DFT results

Compound, Symmetry, Case, Theory, Density of states N(E) averaged over approximately EF ± 0.4 eV [states/eV per atom]
K2Ag8Te3Se3, Pmm2, "Ba substituting for K (19-fold site), 1 in 4", WC, 0.290
C40 VSi2, P6222, "Ge substituting for Si, 5.56% Ge", r2SCAN, 0.439